First-principles data

SnC2N2Te2 [P-1, triclinic]; rev-vdW-DF2; volume: 24.1 Å³ per atom
Ti4Ru3Al [Pmmm, orthorhombic]; MACE-MPA-0 (machine-learned potential) (remark: without LO-TO splitting); highest zone-center phonon frequency: 349 cm⁻¹
Be2SnGePAs3 [P1, triclinic], at p = 0.5 GPa; GLLB-SC; hole mass (harmonic mean over directions): 0.206 m_e
orthorhombic WP2, sheared by +1.2% between the [100] and [001] axes; vdW-DF-cx; density of states within about 0.2 eV of the Fermi level: 0.177 states/eV per atom
Hf2Ag2ZnF14 [C2/m], at 2.5 GPa; r²SCAN; volume: 13.4 Å³ per atom
La2IrO5 [I4/m, tetragonal], under biaxial strain of +0.8% in the (100) plane; GGA-PBEsol; volume: 14.5 Å³ per atom
In5AlN6 [Pm, monoclinic]; HSE; calculated band gap: 1.00 eV
La2CoO4 [Cmce, orthorhombic]; GGA-PBEsol; formation energy: -2.73 eV per atom